Simulation summary

PBE+D3(BJ) run on MoW2TaS8 [P-6m2, hexagonal], substitutional As impurity at the S site (As_S) (site 4 of 4), substitution level 1/24 finished: substitution energy = 2.41 eV
r2SCAN run on HfGeSi2O8 [C222, orthorhombic] finished: formation energy = -2.70 eV per atom
WC run on MoSeTe [R3m, rhombohedral], 2D slab, 2 ML (remark: doubtful) finished: ionization potential = 4.21 eV
PET-OMat-S (machine-learned potential) run on ZnHgS2 [Cm] finished: shear modulus (Hill average) = 22.35 GPa, Young's modulus (Hill average) = 59.42 GPa, Poisson's ratio (Hill average) = 0.329, longitudinal speed of sound in a polycrystal = 3.864 km/s, transverse speed of sound in a polycrystal = 1.950 km/s, elastic Debye temperature = 227.9 K
PBE run on ordered ZnS0.5Se0.5 [P-4m2, tetragonal], substitutional Br impurity at the S site (Br_S), substitution level 1/8 finished: lattice constant a = 4.003 Å, lattice constant c = 5.640 Å, mean distance from the doped site to its 4 nearest neighbours = 2.728 Å, change in volume per atom = 3.574 %
PBE run on InCu3O2 [R-3m], N substituting for O, 1 in 8 (remark: doubtful) finished: density of states within about 0.4 eV of the Fermi level = 0.160 states/eV per atom
PBEsol run on VO2(010) surface [Pnma, orthorhombic], 5.7 Å thick finished: surface energy = 0.30 J/m²
PBEsol run on HfZr2Ti3N6 [C2/m], (100) surface, 4.7 Å film finished: mean distance to the nearest neighbour = 2.054 Å, distance between the film's outermost nuclei = 3.203 Å, shortest distance between two atoms = 1.979 Å
LDA run on TiGeSi(010) surface [Fdd2, orthorhombic], 10.7 Å thick finished: work function = 4.15 eV
PBE0 run on Ge2BiSbTe5 [Cm] (remark: doubtful: it includes the strain energy of another functional's geometry) finished: energy of mixing from Ge2Sb2Te5 and Ge2Bi2Te5 in the Cm structure = -3.202 meV/atom
optB88-vdW run on CdSnPAs [R3m], (11-20) surface, 4.2 Å film finished: electron affinity = 4.34 eV
PBEsol run on fluorite-type CoSi2 [Fm-3m, cubic], substitutional Al impurity at the Si site (Al_Si), substitution level 1/16 finished: lattice constant a = 5.344 Å, mean distance from the doped site to its 4 nearest neighbours = 2.365 Å, change in volume per atom = 0.986 %
PBEsol run on FeB2(100) surface [Pnma, orthorhombic], 9.6 Å thick finished: surface energy = 3.14 J/m²
PBEsol run on Sr4HgCdGe2 [R-3m], neutral Sr vacancy (next to 3 Cd, 4 Ge and 1 Hg), 32-atom cell finished: mean outward shift of the defect site's first shell of neighbours = -0.756 Å, largest shift of a host atom = 1.370 Å
non-SCC DFTB (tight binding) run on stishovite (SiO2), (100) surface, 19.0 Å thick finished: surface energy = 0.88 J/m² [experiment: SiO2 (phase not stated): mean surface energy 0.307 J/m² (silica)]
PBE run on Cu2AuAsS4 [P-42m, tetragonal], substitutional Zn impurity at the Au site (Zn_Au), substitution level 1/4 (remark: doubtful: the average over energy may be far from the value at the Fermi level itself, and can even change the other way) finished: density of states within about 0.4 eV of the Fermi level = 0.453 states/eV per atom